DFT-r2SCAN predicts that Pr6Fe13Pb (No. 140) has a density of electronic states at εF of 0.71 per eV per atom.
DFT-r2SCAN predicts that Ni3PtSi4 (No. 25) has a density of electronic states at εF of 0.25 per eV per atom.
DFT-r2SCAN predicts that V2Pd8Cu (No. 12) has a density of electronic states at εF of 0.75 per eV per atom.
r2SCAN+U+rVV10 gives Na2CuMnI6 (R3) a density of electronic states at εF of 0.54 per eV per atom.
DFT-r2SCAN predicts that TiZn2Ga (No. 123) has a density of electronic states at εF of 0.34 per eV per atom.
DFT-r2SCAN gives Sc3CoRu2Ga3 (No. 189) a density of electronic states at εF of 0.63 per eV per atom.
DFT-r2SCAN gives MgRh6Ir (No. 225) a density of electronic states at εF of 0.94 per eV per atom.
DFT-r2SCAN gives CeNi5Sn (No. 194) a density of electronic states at εF of 0.73 per eV per atom.
DFT-r2SCAN gives Mg7Ga2Al2 (No. 2) a density of electronic states at εF of 0.34 per eV per atom.
DFT-r2SCAN predicts that SrPt2CuGa (No. 119) has a density of electronic states at εF of 0.40 per eV per atom.
DFT-r2SCAN gives Li2ZnSi (No. 194) a density of electronic states at εF of 0.090 per eV per atom.
DFT-r2SCAN gives CeThSn6 (No. 123) a density of electronic states at εF of 0.72 per eV per atom.
DFT-r2SCAN gives Mg3PdPt2 (No. 123) a density of electronic states at εF of 0.20 per eV per atom.
DFT-r2SCAN predicts that PdPt2Zn4 (No. 139) has a density of electronic states at εF of 0.23 per eV per atom.
DFT-r2SCAN gives MoCoPt6 (No. 12) a density of electronic states at εF of 0.69 per eV per atom.
DFT-r2SCAN gives Er2Ni2In (No. 127) a density of electronic states at εF of 0.56 per eV per atom.
DFT-r2SCAN gives CaPt2Si3 (No. 12) a density of electronic states at εF of 0.21 per eV per atom.
DFT-r2SCAN predicts that Mg2ZrNb3N6 (No. 12) has a density of electronic states at εF of 0.29 per eV per atom.
r2SCAN+rVV10 gives Ba6Bi2PS (P21/c) a density of electronic states at εF of 0.39 per eV per atom.
DFT-r2SCAN predicts that Ti2Al4C5 (No. 166) has a density of electronic states at εF of 0.18 per eV per atom.
DFT-r2SCAN gives Y3Ni5Al19 (No. 63) a density of electronic states at εF of 0.26 per eV per atom.
DFT-r2SCAN predicts that NiAlSn (F-43m) has a density of electronic states at εF of 0.32 per eV per atom.
DFT-r2SCAN gives Mg4NbPd5 (P4/mmm) a density of electronic states at εF of 0.36 per eV per atom.
DFT-r2SCAN gives ordered AgTe0.5S1.5 (No. 15) a density of electronic states at εF of 0.033 per eV per atom.
DFT-r2SCAN gives TiW2 (No. 139) a density of electronic states at εF of 0.97 per eV per atom.
DFT-r2SCAN predicts that RhPtZn3Sn2 (No. 194) has a density of electronic states at εF of 0.33 per eV per atom.
r2SCAN+rVV10 gives BaLaS2 (P63/mmc) a density of electronic states at εF of 0.47 per eV per atom.
DFT-r2SCAN predicts that Sc5Rh4Au (No. 123) has a density of electronic states at εF of 0.35 per eV per atom.
r2SCAN+rVV10 gives La4SnTe2S (No. 74) a density of electronic states at εF of 0.45 per eV per atom.
DFT-r2SCAN gives LaMg3Ni (No. 11) a density of electronic states at εF of 0.49 per eV per atom.
DFT-r2SCAN predicts that LaAg2In2 (No. 139) has a density of electronic states at εF of 0.53 per eV per atom.
DFT-r2SCAN gives Er4YAl15 (No. 166) a density of electronic states at εF of 0.28 per eV per atom.